With r²SCAN, we obtain for TlGa3Al4I16 in P1 a formation energy per atom of -0.69 eV/atom.
With r²SCAN, we obtain for MgNiRhAl5 in P31m a formation energy per atom of -0.51 eV/atom.
Calculations on Fe5OsBe4Si6 in P4/mmm with PBEsol yield a formation energy per atom of -0.47 eV/atom.
With r²SCAN, we obtain for AgHg2GaS4 in Pmn21 a formation energy per atom of -0.42 eV/atom.
With r²SCAN+U, we obtain for LiMoO3 in Cc a formation energy per atom of -2.09 eV/atom.
Calculations on BeRh2O4 in Fd-3m with r²SCAN yield a formation energy per atom of -1.36 eV/atom.
Calculations on MgPdSn in Pnma with r²SCAN yield a formation energy per atom of -0.52 eV/atom.
In the lab, TeO2 (P41212) shows a formation enthalpy of -77.3 kcal/mol, or -1.12 eV/atom (298 K). With HSE06, we obtain for TeO2 in I41md a formation energy per atom of -0.89 eV/atom.
With rev-vdW-DF2, we obtain for Ag5TlSe in P4/nmm a formation energy per atom of -0.08 eV/atom.
When GaN (P63mc) is measured, the formation enthalpy is -37.7 kcal/mol (N2 equilibrium pressure). With r²SCAN, we obtain for gallium mononitride in P6cc a formation energy per atom of -0.45 eV/atom.
Calculations on SiO(SO3) in Pna21 with r²SCAN+rVV10 yield a formation energy per atom of -1.97 eV/atom.
Measurements on As2Se3 (phase not stated) find a formation enthalpy of -102.6 kJ/mol, or -0.2127 eV/atom. With r²SCAN+D4, we obtain for diarsenic triselenide in R-3m a formation energy per atom of -0.10 eV/atom.